Simulation summary

| Compound | Space group | Theory | Remark | Result |
|---|---|---|---|---|
| Ti3Nb3Ge2Si | P-62m | LDA | - | volume 15.7 Å³/atom |
| Co3Mn2Si | P6_3/mmc, No. 194 | GGA-PBEsol | - | net magnetic moment 1.53 μB/atom |
| NiPt3 | P4/mmm, No. 123 | WC | not the ground state | density of states within about 0.2 eV of the Fermi level 1.585 states/eV per atom; mean Fermi velocity 3.181 10⁵ m/s; spin polarisation near the Fermi level -17.35 %; largest spin moment on one atom 0.712 μB; orbital moment of the most magnetic element 0.007 μB |
| C4SiSn7 | P3m1, No. 156 | r²SCAN | doubtful | density 5.744 g/cm³ |